Simulation summary

According to HSE, Y2SiS (R-3m) has a c13 of 48.27 GPa, a c33 of 130.4 GPa, a c44 of 64.62 GPa, a Poisson's ratio from the Hill-averaged bulk and shear moduli of 0.238, a longitudinal acoustic velocity (polycrystalline average) of 5.633 km s⁻¹ and an aggregate shear-wave velocity V_S of 3.303 km s⁻¹.
According to DFT-LDA, CdZn4Te4S (I-4) has a c13 of 46.54 GPa, a c33 of 79.45 GPa, a c44 of 33.66 GPa, a Poisson's ratio from the Hill-averaged bulk and shear moduli of 0.309, a longitudinal acoustic velocity (polycrystalline average) of 3.973 km s⁻¹ and an aggregate shear-wave velocity V_S of 2.091 km s⁻¹.
At the GGA-PBEsol level, Cd2Be4S5Se (R3m) shows a c13 of 45.89 GPa, a c33 of 181.4 GPa, a c44 of 30.67 GPa, a Poisson's ratio from the Hill-averaged bulk and shear moduli of 0.291, a longitudinal acoustic velocity (polycrystalline average) of 5.657 km s⁻¹ and an aggregate shear-wave velocity V_S of 3.070 km s⁻¹.
At the GGA-PBEsol level, MgCuZn2 (I4/mmm) shows a c13 of 79.64 GPa, a c33 of 93.52 GPa, a c44 of 49.69 GPa, a polarization-averaged intraband plasma energy of 7.585 eV, a ħω_p,ab of 8.065 eV and a Drude plasma energy ħω_p along the c axis of 6.519 eV.
At the GGA-PBEsol level, Mg6S5Se (P-3m1) shows a c13 of 40.87 GPa, a c33 of 144.8 GPa, a c44 of 53.19 GPa, a Poisson's ratio from the Hill-averaged bulk and shear moduli of 0.217, a longitudinal acoustic velocity (polycrystalline average) of 6.990 km s⁻¹ and an aggregate shear-wave velocity V_S of 4.201 km s⁻¹.
According to HISS, LaPtBiO6 (P312) has a c13 of 109.7 GPa, a c33 of 168.3 GPa, a c44 of 65.48 GPa, a Poisson's ratio from the Hill-averaged bulk and shear moduli of 0.329, a longitudinal acoustic velocity (polycrystalline average) of 5.278 km s⁻¹ and an aggregate shear-wave velocity V_S of 2.666 km s⁻¹.
According to HSE, LiBa4AuC2O10 (I-42m) has a c13 of 42.04 GPa, a c33 of 105.2 GPa, a c44 of 23.33 GPa, a Poisson's ratio from the Hill-averaged bulk and shear moduli of 0.300, a longitudinal acoustic velocity (polycrystalline average) of 4.365 km s⁻¹ and an aggregate shear-wave velocity V_S of 2.332 km s⁻¹.
At the GGA-PBEsol level, TiSnS4 (I-4) shows a c13 of 15.71 GPa, a c33 of 36.52 GPa, a c44 of 14.03 GPa, a Poisson's ratio from the Hill-averaged bulk and shear moduli of 0.229, a longitudinal acoustic velocity (polycrystalline average) of 2.940 km s⁻¹ and an aggregate shear-wave velocity V_S of 1.742 km s⁻¹.
At the GGA-PBEsol level, RbMgTlF4 (I4mm) shows a c13 of 24.10 GPa, a c33 of 56.26 GPa, a c44 of 8.07 GPa, a Poisson's ratio from the Hill-averaged bulk and shear moduli of 0.325, a longitudinal acoustic velocity (polycrystalline average) of 3.350 km s⁻¹ and an aggregate shear-wave velocity V_S of 1.705 km s⁻¹.
At the HSE level, potassium tellurate(VI) (I4/mmm) shows a c13 of 26.22 GPa, a c33 of 93.49 GPa, a c44 of 21.94 GPa, a Poisson's ratio from the Hill-averaged bulk and shear moduli of 0.240, a longitudinal acoustic velocity (polycrystalline average) of 5.547 km s⁻¹ and an aggregate shear-wave velocity V_S of 3.242 km s⁻¹.
At the GGA-PBEsol level, MnGaAl (P42/mmc) shows a c13 of 55.76 GPa, a c33 of 313.5 GPa, a c44 of 81.31 GPa, a maximum local spin moment of 1.446 Bohr magnetons, a Poisson's ratio from the Hill-averaged bulk and shear moduli of 0.226 and a longitudinal acoustic velocity (polycrystalline average) of 6.287 km s⁻¹.
At the GGA-PBEsol level, Cd3Mg2SeTe4 (I-4m2) shows a c13 of 35.40 GPa, a c33 of 46.76 GPa, a c44 of 19.27 GPa, a Poisson's ratio from the Hill-averaged bulk and shear moduli of 0.350, a longitudinal acoustic velocity (polycrystalline average) of 3.429 km s⁻¹ and an aggregate shear-wave velocity V_S of 1.646 km s⁻¹.
According to GGA-PBEsol, YScIn2N4 (R3m) has a c13 of 96.61 GPa, a c33 of 342.7 GPa, a c44 of 93.81 GPa, a Poisson's ratio from the Hill-averaged bulk and shear moduli of 0.254, a longitudinal acoustic velocity (polycrystalline average) of 6.872 km s⁻¹ and an aggregate shear-wave velocity V_S of 3.945 km s⁻¹.
At the GGA-PBEsol level, GaGeP (P3m1) shows a c13 of 34.22 GPa, a c33 of 167.4 GPa, a c44 of 45.72 GPa, a Poisson's ratio from the Hill-averaged bulk and shear moduli of 0.228, a Vickers hardness H_V from an empirical formula of 7.776 GPa and a longitudinal acoustic velocity (polycrystalline average) of 5.663 km s⁻¹.
According to GGA-PBEsol, K5LiO2Po (P4/mmm) has a c13 of 15.23 GPa, a c33 of 31.27 GPa, a c44 of 4.52 GPa, a Poisson's ratio from the Hill-averaged bulk and shear moduli of 0.332, a longitudinal acoustic velocity (polycrystalline average) of 3.366 km s⁻¹ and an aggregate shear-wave velocity V_S of 1.688 km s⁻¹.
According to r²SCAN, SrMg5Bi4 (P-3m1) has a c13 of 19.76 GPa, a c33 of 71.81 GPa, a c44 of 15.58 GPa, a Poisson's ratio from the Hill-averaged bulk and shear moduli of 0.300, a longitudinal acoustic velocity (polycrystalline average) of 3.299 km s⁻¹ and an aggregate shear-wave velocity V_S of 1.764 km s⁻¹.
At the GGA-PBEsol level, ScBiS3 (R3c) shows a c13 of 49.66 GPa, a c33 of 82.06 GPa, a c44 of 31.00 GPa, a Poisson's ratio from the Hill-averaged bulk and shear moduli of 0.334, a longitudinal acoustic velocity (polycrystalline average) of 4.480 km s⁻¹ and an aggregate shear-wave velocity V_S of 2.239 km s⁻¹.
At the GGA-PBEsol level, Rh2Fe3 (I4/mmm) shows a c13 of 170.9 GPa, a c33 of 278.4 GPa, a c44 of 120.0 GPa, a maximum local spin moment of 3.138 Bohr magnetons, a Poisson's ratio from the Hill-averaged bulk and shear moduli of 0.316 and a longitudinal acoustic velocity (polycrystalline average) of 5.718 km s⁻¹.
At the rVV10 level, TeAsCl (P63mc) shows a c13 of 20.53 GPa, a c33 of 43.21 GPa, a c44 of 15.87 GPa and a Poisson's ratio from the Hill-averaged bulk and shear moduli of 0.270.
At the GGA-PBEsol level, Sc4In3N7 (R3m) shows a c13 of 100.8 GPa, a c33 of 379.3 GPa, a c44 of 103.3 GPa, a Poisson's ratio from the Hill-averaged bulk and shear moduli of 0.243, a longitudinal acoustic velocity (polycrystalline average) of 7.597 km s⁻¹ and an aggregate shear-wave velocity V_S of 4.424 km s⁻¹.
According to GGA-PBEsol, Ir2CuZn (P4mm) has a c13 of 180.0 GPa, a c33 of 227.9 GPa, a c44 of 119.1 GPa, a polarization-averaged intraband plasma energy of 5.098 eV, a ħω_p,ab of 5.338 eV and a Drude plasma energy ħω_p along the c axis of 4.580 eV.
According to GGA-PBEsol, BaPbCl4 (P4/mmm) has a c13 of 24.77 GPa, a c33 of 65.73 GPa, a c44 of 8.08 GPa, a Poisson's ratio from the Hill-averaged bulk and shear moduli of 0.354, a longitudinal acoustic velocity (polycrystalline average) of 3.455 km s⁻¹ and an aggregate shear-wave velocity V_S of 1.642 km s⁻¹.
At the GGA-PBEsol level, Mg3Zn4O7 (R3m) shows a c13 of 85.44 GPa, a c33 of 224.2 GPa, a c44 of 35.86 GPa, a Poisson's ratio from the Hill-averaged bulk and shear moduli of 0.357, a longitudinal acoustic velocity (polycrystalline average) of 6.504 km s⁻¹ and an aggregate shear-wave velocity V_S of 3.068 km s⁻¹.
According to HSE, Co2AuCu (P4/mmm) has a c13 of 84.74 GPa, a c33 of 203.6 GPa, a c44 of 62.15 GPa, a maximum local spin moment of 2.298 Bohr magnetons, a Poisson's ratio from the Hill-averaged bulk and shear moduli of 0.360 and a longitudinal acoustic velocity (polycrystalline average) of 4.024 km s⁻¹.